Simulation summary

With r²SCAN, we obtain for Ag2 Pd1 Pt1 (space group P63/mmc) a volume-normalized absorption cross section of a small nanosphere in water (400–700 nm) of 21 μm²/μm³ and a volume-normalized absorption cross section of a small nanosphere in water (700–1350 nm) of 4.6 μm²/μm³.

With r²SCAN, we obtain for Ca1 In6 Sc5 (space group Immm) a volume-normalized absorption cross section of a small nanosphere in water (400–700 nm) of 15 μm²/μm³ and a volume-normalized absorption cross section of a small nanosphere in water (700–1350 nm) of 4.6 μm²/μm³.